Simulation summary

Within DFT-PBEsol, W2RuAg (P4/mmm) is found to have a density of states within about 0.2 eV of the Fermi level of 0.603 states/eV per atom, a mean Fermi velocity of 4.642 10⁵ m/s, a shear modulus (Hill average) of 126.1 GPa, a Young's modulus (Hill average) of 329.4 GPa, an elastic constant C11 of 374.0 GPa and an elastic constant C12 of 276.6 GPa.
Hf2FeIr2NiAl2 (P-4m2, #115) was studied in DFT-PBEsol, where its density of states within about 0.2 eV of the Fermi level equals 0.481 states/eV per atom, its spin polarisation near the Fermi level equals 25.36 %, its shear modulus (Hill average) equals 68.66 GPa, its Young's modulus (Hill average) equals 185.7 GPa, its elastic constant C11 equals 320.6 GPa and its elastic constant C12 equals 121.3 GPa.
Within vdW-DF2, Sn3C4Si3 (Imm2, #44) is found to have a density of states within about 0.2 eV of the Fermi level of 0.216 states/eV per atom.
Sc3Tl (Pm-3m, #221) was studied in vdW-DF-cx, where its density of states within about 0.2 eV of the Fermi level equals 1.989 states/eV per atom, its mean Fermi velocity equals 1.548 10⁵ m/s, its shear modulus (Hill average) equals 30.68 GPa, its Young's modulus (Hill average) equals 79.78 GPa, its elastic constant C11 equals 96.75 GPa and its elastic constant C12 equals 51.40 GPa.